Simulation summary

With r2SCAN+rVV10, we obtain for B-Y co-doped h-BN-like AlN (8.33% B, 8.33% Y of cation sites), constrained to be planar (cell and ions relaxed to zero stress, single Al$_{40}$B$_4$Y$_4$N$_{48}$ SQS cell) an effective coordination number of Al of 4.3, an average first-shell bond length of Al of 1.936 Å, an effective coordination number of B of 2.9, an average first-shell bond length of B of 1.560 Å, an effective coordination number of Y of 4.5 and an average first-shell bond length of Y of 2.185 Å. Calculations on magnesium and germanium co-doped AlN, rocksalt phase, at 25% and 25% of the cation sites, respectively (cell and ions relaxed to zero stress, single Al$_{24}$Mg$_{12}$Ge$_{12}$N$_{48}$ SQS cell) with r2SCAN+rVV10 yield an effective coordination number of Al of 5.9, an average first-shell bond length of Al of 2.041 Å, an effective coordination number of Ge of 5.8, an average first-shell bond length of Ge of 2.015 Å, an effective coordination number of Mg of 5.9 and an average first-shell bond length of Mg of 2.140 Å. Calculations on centrosymmetric orthorhombic (Pbcn) HfO$_2$ with Al dopants on 6.25% and Mo dopants on 3.12% of the metal sites (cell and ions relaxed to zero stress, single Hf$_{29}$Al$_2$MoO$_{64}$ SQS cell) with r2SCAN+rVV10 yield an effective coordination number of Al of 5.9, an average first-shell bond length of Al of 1.955 Å, an effective coordination number of Hf of 5.8, an average first-shell bond length of Hf of 2.077 Å, an effective coordination number of Mo of 5.5 and an average first-shell bond length of Mo of 1.899 Å. Calculations on Sr/Ge co-doped zinc-blende AlN (25% Sr and 25% Ge, as fractions of cation sites) (cell and ions relaxed to zero stress, single Al$_{24}$Sr$_{12}$Ge$_{12}$N$_{48}$ SQS cell) with r2SCAN+rVV10 yield an effective coordination number of Al of 3.7, an average first-shell bond length of Al of 1.906 Å, an effective coordination number of Ge of 3.8, an average first-shell bond length of Ge of 1.892 Å, an effective coordination number of Sr of 4.0 and an average first-shell bond length of Sr of 2.403 Å. Calculations on vacancy-compensated Al-doped Hf$_{0.5}$Zr$_{0.5}$O$_2$ in the antipolar Pbca structure, 6.25% Al on cation sites, 1.56% V_O on O sites (in-plane cell vectors of the polar phase's (001) plane scaled by +1% biaxial strain, own orientation of lowest energy, one special quasi-random Hf$_{15}$Zr$_{15}$Al$_2$O$_{63}$ cell) with r2SCAN+rVV10 yield an effective coordination number of Al of 4.8, an average first-shell bond length of Al of 1.912 Å, an effective coordination number of Hf of 6.8, an average first-shell bond length of Hf of 2.138 Å, an effective coordination number of Zr of 6.6 and an average first-shell bond length of Zr of 2.147 Å. With r2SCAN+rVV10, we obtain for aluminum-doped ZrO$_2$, monoclinic P21/c polymorph, 12.5% cation-site substitution, 3.12% of O sites vacant as compensation (in-plane cell vectors of the polar phase's (111) plane scaled by +2% biaxial strain, own orientation of lowest energy, one special quasi-random Zr$_{28}$Al$_4$O$_{62}$ cell) an effective coordination number of Al of 5.3, an average first-shell bond length of Al of 1.914 Å, an effective coordination number of Zr of 6.4, an average first-shell bond length of Zr of 2.132 Å, an effective coordination number of O of 3.2 and an average first-shell bond length of O of 2.096 Å. Calculations on the layered hexagonal polymorph of Al$_{0.67}$Sc$_{0.33}$N (kept unbuckled) containing 4.17% hafnium in its cation sublattice and 4.17% carbon in its anion sublattice (cell and ions relaxed to zero stress, single Al$_{30}$Sc$_{16}$Hf$_2$C$_2$N$_{46}$ SQS cell) with r2SCAN+rVV10 yield an effective coordination number of Al of 4.5, an average first-shell bond length of Al of 1.983 Å, an effective coordination number of Sc of 4.8, an average first-shell bond length of Sc of 2.117 Å, an effective coordination number of Hf of 4.9 and an average first-shell bond length of Hf of 2.109 Å.